Simulation summary

formula & symmetry & system & observed & theory & remark & ionization energy [eV] \\
\hline
Ge₂Sb₄SeSTe₆ & - & 2D slab & - & DFT (PBEsol) & doubtful & 4.38 \\
InGaS₃ & R32, No. 155 & (101̄0) surface plane, 5.5 Å film & - & DFT (PBEsol) & - & 6.37 \\
Mg₂STe & Cm, No. 8 & (0 1 0) surface plane, 6.5 Å film & - & HSE06 hybrid DFT & - & 6.15 \\
BN (boron nitride) & P6̄m2, No. 187 & 2D slab, 1 layer & - & DFT-LDA & - & 6.18 \\
GeBi2Se2Te2 & R3m & sheet, 1 layer & - & r2SCAN+rVV10 & doubtful & 6.11 \\
MgGeN₂ (magnesium germanium nitride) & P3m1, No. 156 & (112̄0) surface plane, 8.0 Å film & - & DFT (PBEsol) & - & 4.95 \\
ScAl₃N₄ & P3m1, No. 156 & (112̄0) surface plane, 8.0 Å film & - & r2SCAN meta-GGA & - & 5.08 \\
CdMnTe2 & P-3m1 & (11-20) surface, 4.1 Å film & - & DFT-LDA & - & 5.21 \\
α-cadmium sulfate & - & (1 0 0) surface plane, 9.8 Å film & - & r2SCANh+D4 & - & 8.61 \\
rock-salt SnTe & Fm-3m & (001) surface, 12.6 Å film & - & DFT (PBEsol) & doubtful: the k-points may have missed a band edge, or a crossing of bands & 4.18 \\
Bi₂Te₃ (bismuth telluride) & R3̄m, No. 166 & 2D slab, 2 layers & Bi2Te3 (R-3m): ionisation energy 5.3 eV (photoemission threshold) & PBE+D3(BJ) & - & 4.95 \\
ZrPtS₂Se₂ & Pm, No. 6 & 2D slab, 2 layers & - & DFT-LDA & doubtful & 6.06 \\
cristobalite-type germanium dioxide & P4₁2₁2, No. 92 & (0 0 1) surface plane, 7.2 Å film & - & HSE06@PBE & - & 9.37 \\
Ga2AlAsSb2 & P3m1 & (11-20) surface, 4.2 Å film & - & SCAN & - & 5.24 \\
HfSSe & - & 2D slab & - & DFT (PBEsol) & - & 5.73 \\
WMo₂S₃Se₃ & Cm, No. 8 & 2D slab, 1 layer & - & DFT-LDA & doubtful & 5.70 \\
Mo2SeS3 & - & sheet & - & DFT (PBEsol) & - & 5.76 \\
rutile SnO2 & P42/mnm & (100) surface, 11.9 Å film & SnO2 (P42/mnm): ionisation energy 8.6 eV & DFT (PBEsol) & - & 8.07 \\
HfSn₄S₁₀ & C2/m, No. 12 & 2D slab, 2 layers & - & optB88-vdW & doubtful: the k-mesh, or the interpolation on it, may be too coarse & 6.79 \\
CdHgZnTe3 & - & (010) film, about 9 Å thick ({100} on the underlying tetragonal axes), with S for the outermost Te & - & DFT (PBE) & - & 5.45 \\
GaSe (gallium selenide) & - & 2D slab & - & r2SCAN meta-GGA & - & 5.76 \\
InGa2As3 & Imm2 & (010) surface, 6.2 Å film & - & DFT (PBE) & - & 4.98 \\
Bi₂Se₃ (bismuth selenide) & - & 2D slab & - & r2SCAN+rVV10 & - & 6.20 \\
ReAg₂Cl₆ & R3̄, No. 148 & 2D slab, 2 layers & - & HSE06@PBE & - & 7.20 \\